First-principles data

Formula & Space group & Theory & Result \\
\hline
strontianite (SrCO$_3$) & #62 & DFT-HSE06 & calculated E$_{gap}$ 6.5 eV \\
V$_2$CrO$_6$ & #102 & r2SCAN+U & volume per atom 10 Å3/atom \\
PtCu$_2$Cl$_4$F$_2$ & #12 & r2SCAN+rVV10 & shear modulus of elasticity 7 GPa; Young's modulus E 19 GPa \\
CuN$_2$I & #31 & DFT-HSE06 & calculated E$_{gap}$ 3.1 eV \\